DFT results

- SrCa$_{2}$SnN (P4/mmm): r²SCAN+rVV10 width of the hyperbolic region 0.00 eV, ⟨ε$_{2}$^inter⟩ (800–2500 nm) 10
- V2MnRh (P4/mmm): DFT-r2SCAN width of the hyperbolic region 0.00 eV, ⟨ε$_{2}$^inter⟩ (800–2500 nm) 42
- GdNi (Cmcm): DFT-r2SCAN width of the hyperbolic region 0.00 eV, ⟨ε$_{2}$^inter⟩ (800–2500 nm) 30
- Ba$_{2}$In$_{4}$Ga$_{3}$Bi (P-4m2): DFT-r2SCAN width of the hyperbolic region 0.00 eV, ⟨ε$_{2}$^inter⟩ (800–2500 nm) 35
- CrMn2Zn (P4/mmm): DFT-r2SCAN width of the hyperbolic region 0.00 eV, ⟨ε$_{2}$^inter⟩ (800–2500 nm) 23
- La2Ni2In (Cmmm): DFT-r2SCAN width of the hyperbolic region 0.00 eV, ⟨ε$_{2}$^inter⟩ (800–2500 nm) 37
- Yb3Sn5 (Cmcm): DFT-r2SCAN width of the hyperbolic region 0.00 eV, ⟨ε$_{2}$^inter⟩ (800–2500 nm) 49
- Pt$_{2}$AgAu (R-3m): DFT-r2SCAN width of the hyperbolic region 0.00 eV, ⟨ε$_{2}$^inter⟩ (800–2500 nm) 32